Calculated properties

* LiBaLaTeO6 (F-43m): HSE06@PBE calculated minimum direct band gap 5.685 eV
* Mg2Ni3Ga (R-3m), +1.5% uniaxial strain along [1-100]: DFT-PBEsol unit-cell parameter a 5.010 Å, c-axis length 11.33 Å, calculated density 6.012 g cm⁻³, average nearest-neighbor distance 2.506 Å, shortest Ni–neighbor distance in the first coordination shell 2.373 Å, longest Ni–X distance (X = first-shell neighbor) 2.879 Å
* L12 Pt3In (Pm-3m): DFT-PBE mean density of states in a window of roughly ±0.2 eV centred on E_F 0.794 states/eV per atom, mean Fermi velocity ⟨v_F⟩ 3.772 10⁵ m/s
* Zn8Se7Te (R3m): PET-OMat-S (machine-learned potential) G_VRH 26.63 GPa, VRH Young's modulus 68.55 GPa, elastic constant C11 95.71 GPa, elastic constant C12 35.93 GPa, elastic constant C13 29.29 GPa, elastic constant C33 102.7 GPa